1. otherwise hydrogen-terminated 4H-SiC(000-1) surface with steps one bilayer high, reaction C2H2(g) → C2H2* (addition to dangling bonds; one C atom bonds to each site) at two neighbouring atoms of a step's edge (bare Si and bare Si), 2.62 nm² cell: rev-vdW-DF2//r²SCAN+rVV10 (remark: not checked against measurements; a structure isn't fully relaxed; its electronic state is in doubt) reactant adsorption energy (negative if bound) -0.16 eV, reaction energy ΔE, separated reactants → product -3.98 eV
2. wurtzite AlN(0001) thin film sandwiched between CoSi2(110) electrodes under short-circuit conditions, 8 cation planes thick, fluorite-type CoSi2 strained to fit the film, abrupt single-domain model: RPBE on r²SCAN+rVV10 geometries (remark: the same calculation in HSE06 missed its lab check) electron barrier Φe at the interface with negative bound polarization charge 1.42 eV, electron SBH at the interface on the head side of the polarization vector 2.49 eV, hole Schottky barrier height with polarization pointing away from the interface 2.94 eV, hole SBH at the interface on the head side of the polarization vector 1.88 eV
3. α-cristobalite SiO2(101) with 4.9 single silanols per nm², surface O atom (bonded to Si, and to Al of the adsorbate; 0.4 Å below the adsorbate-free surface's top heavy atom) beside the adsorbed product of the step O-AlCl2* + H2O → O-AlCl(OH)* + HCl (earlier: AlCl3 monomer binds at O-H and loses Cl as HCl), coverage 0.61 per nm²: r²SCAN on r²SCAN+rVV10 geometries (remark: the product may have lower forms) Bader atomic charge q(O) in the electronic ground state -1.62 e, O Bader charge (core-hole state, incl. hole charge) -0.88 e
4. single Co adatom on chlorinated monoclinic HfO2(-111), with 2.3 terminal Cl and 6.9 bridging Cl per nm², including any reaction with the surface: rev-vdW-DF2 (remark: the same calculation in r2SCAN+rVV10 missed its lab check; it reacts with the surface, and a lower structure may well be missing) binding energy relative to the free atom (positive = bound) 2.32 eV
5. pair of neutral Be and Sr atoms in vacuum, lowest electronic state found, head-on collision, by centre-of-mass energy: scalar-relativistic r²SCAN (remark: not checked against measurements) r_min(E = 1000 eV) 0.3438 Å, r_min(E = 3000 eV) 0.2009 Å
6. amorphous In-Ga oxide (In:Ga = 3:1), O atom (bonded to 3 In and 1 Ga at 1.86 to 2.33 Å), defect-free, quenched sample 1: r2SCAN meta-GGA (remark: such values missed their lab check; a learned potential made the glass) NQCC C_Q for ¹⁷O -3.19 MHz, asymmetry parameter η of the electric field gradient tensor 0.04
7. surface reaction MoO(OH)Cl2(ads) → MoO2Cl2(ads) + H(ads) on the Mo/N-terminated (001) plane of β-Mo2N: RPBE//rev-vdW-DF2 Ea from the adsorbed reactant 1.05 eV
8. Si2N2O (Cmc21), Al on Si's site next to interstitial H, charge 0, C1 symmetry, local vibrational mode: the 2nd highest of 2, mostly of atoms other than the defect's H, in a phonon gap: RPBE at r²SCAN's lattice (remark: its lab check passed, but had no case like this; may lie within the host's longitudinal optical band) mode frequency (harmonic) 791 cm-1
9. InGaZnO4 (indium gallium zinc oxide) (P2/m), lithium-for-zinc substitution adjacent to zinc on the gallium site (Li_Zn–Zn_Ga), with its cations ordered, in its lowest form at each charge: DD-r²SCAN (remark: the supercell may bias an open shell's anisotropy; not checked against measurements) formation energy shift per percent of tensile biaxial (001) strain, q = -1, at EF = EV -39 meV/%, strain derivative of the defect formation energy under uniaxial tension along [100], charge state -1, Fermi level at the VBM -5 meV/%
10. reaction Ru(dmpd)2* + H* → Ru(dmpd)* + Hdmpd* on Ru(0001) precovered with 5.0 H per nm², 1.59 nm² cell, Hdmpd: 2,4-dimethyl-1,3-pentadiene, dmpd: 2,4-dimethylpentadienyl: harmonic transition-state theory on r²SCAN+rVV10//rev-vdW-DF2 (remark: the same calculation in rev-vdW-DF2 missed its lab check on clean surfaces' barriers; the search may have missed a lower arrangement of the layer; the barrier may be too low, as DFT didn't follow the whole path; DFT didn't follow the whole path; may be too fast, as any rise to the separated fragments isn't counted) log10 of the forward reaction rate per site in s⁻¹ at unit coverages and 200 °C 5.4, log10 of the forward reaction rate per site in s⁻¹ at unit coverages and 300 °C 6.8, log10 of the forward reaction rate per site in s⁻¹ at unit coverages and 400 °C 7.8
11. amorphous In-Ga-Zn oxide (In:Ga:Zn = 1:2:1), In atom (neighbours O at 2.00, 2.10, 2.16, 2.17 and 2.27 Å; nearest metal Zn at 3.10 Å; 4.78 Å from the defect) at an O vacancy holding one H (charge 0; as H on metal; the missing O was bonded to 1 In and 2 Ga; nearest metals Ga at 1.9 Å, Ga at 1.9 Å, Zn at 3.0 Å, Ga at 3.1 Å and Ga at 3.2 Å): r2SCAN meta-GGA (remark: a learned potential made the glass; this form is never the stable one in HSE06) s-orbital spin population in the atom's PAW sphere 0.010 electrons, p component of the local spin magnetization in the PAW sphere 0.006 electrons, spin-up minus spin-down d occupation in the atom's PAW sphere 0.001 electrons
12. gas-phase dissociative electron attachment e⁻ + HfF(NMe2)2 → Hf(NMe2)2 + F⁻: B2GP-PLYP-D3(BJ)//ωB97X-D3(BJ) (remark: not checked against measurements) thermochemical reaction threshold ΔE(0 K) 3.36 eV
13. the gas-phase ion-pair formation e⁻ + IrMe → Ir⁻ + CH3⁺ + e⁻: PBE0-D3(BJ)//ωB97X-D3(BJ) (remark: not checked against measurements) thermochemical reaction threshold ΔE(0 K) 11.35 eV
14. bare C54-TiSi2(001), surface Si atom (bonded to 2 Si and 4 Ti, and to C of the adsorbate; level with the adsorbate-free surface's top heavy atom) beside intact adsorbed HCOOH, coverage 0.64 per nm²: r²SCAN on r²SCAN+rVV10 geometries (remark: the thin slab distorts; the surface is metastable, as it has a lower form) Bader atomic charge q(Si) in the electronic ground state 0.13 e, Si Bader charge (core-hole state, incl. hole charge) -0.57 e
15. the reaction AlH(CH3)2* → Al(CH3)2* + H* on Al/Sc-terminated Al3Sc(111) precovered with 16.4 Al per nm², 1.16 nm² cell: harmonic transition-state theory on RPBE//rev-vdW-DF2 (remark: the surface itself rearranges; the layer rearranges into a lower form than its reference; an adsorbed state may be short-lived; the barrier may be too high, as the path starts above the reactants' lowest state; counts from the reactant's rearranged layer) log10 k_fwd (s⁻¹) at 200 °C 7.7, log10 k_fwd (s⁻¹) at 300 °C 8.7, log10 k_fwd (s⁻¹) at 400 °C 9.4, lg(k_rev/s⁻¹) at 300 °C, site-normalised, unit coverages 10.6
16. amorphous Al2O3 film surface with an areal OH density of 7.2/nm², inhibitor layer of CF3C2H4SH (bound by CF3C2H4SH + OH* → C3H4SF3* + H2O), 1.11 nm² cell: rev-vdW-DF2//r²SCAN+rVV10 (remark: r2SCAN+rVV10 missed its lab check on layers' densities and losses; one patch of a glass that a learned potential made; the slab has a lower form) reaction energy per added molecule from 0 to 0.9 per nm² -0.05 eV, reaction energy per added molecule from 0.9 to 1.8 per nm² -0.09 eV